DFT results

[SevenNet-0+D3(BJ) (machine-learned potential)] MnTe (Cmc21), +2.4% biaxial strain in the (100) plane (remark: doubtful): strain energy per atom = 5.515 meV per atom, average in-plane stress (tensile positive) = 1.178 GPa
[MACE-MPA-0+D3(BJ) (machine-learned potential)] Sb₂SSeTe (P2₁/m, no. 11), +3% biaxial strain in the (010) plane, other dimensions held: strain energy per atom = 9.271 meV per atom, average in-plane stress (tensile positive) = 1.534 GPa
[PBEsol+D3(BJ)] InGa₂Al₃As₆ (P3m1, no. 156), +4.5% biaxial strain in the (0001) plane: strain energy per atom = 42.57 meV per atom, average in-plane stress (tensile positive) = 6.140 GPa
[MACE-MPA-0 (machine-learned potential)] Ni₅Al (Cmmm, no. 65), -3% uniaxial strain along [001]: strain energy per atom = 3.076 meV per atom, uniaxial stress (tension positive) = -2.885 GPa
[DFT-r2SCAN] Be₄Si₃CN₈ (C2, no. 5), -2.4% uniaxial strain along [001]: strain energy per atom = 7.771 meV per atom, uniaxial stress (tension positive) = -13.07 GPa
[DFT-HSE06] Zr4Mo4Al3Ga (Amm2), -1.2% biaxial strain in the (001) plane (remark: doubtful): strain energy per atom = 5.310 meV per atom
[PET-OMAD-S+D3(BJ) (machine-learned potential)] Mg2SSe (R-3m), -1% biaxial strain in the (0001) plane: strain energy per atom = 1.692 meV per atom, average in-plane stress (tensile positive) = -1.525 GPa
[rigid-ion Morse (force field)] Li₂O (lithium oxide) (P4₂/mnm, no. 136), -1.2% biaxial strain in the (110) plane: strain energy per atom = 2.502 meV per atom, average in-plane stress (tensile positive) = -3.457 GPa
[DFT-PBEsol] B₂PSb (R3m, no. 160), +1.5% biaxial strain in the (0001) plane: strain energy per atom = 6.298 meV per atom, average in-plane stress (tensile positive) = 4.527 GPa
[DFT-r2SCAN] SiC (silicon carbide) (I2₁2₁2₁, no. 24), +0.5% biaxial strain in the (001) plane: strain energy per atom = 0.507 meV per atom, average in-plane stress (tensile positive) = 1.647 GPa
[DFT-PBEsol] ordered Hg₀.₅Zn₀.₅SnSb₂ (I4̄, no. 82), +4.5% shear strain between [110] and [001]: strain energy per atom = 5.284 meV per atom, shear stress = 1.173 GPa
[DFT-PBEsol] ordered Ba₂Si₀.₅Ge₀.₅S₂Se₂ (Pm, no. 6), +1.5% uniaxial strain along [010]: strain energy per atom = 1.067 meV per atom, uniaxial stress (tension positive) = 0.794 GPa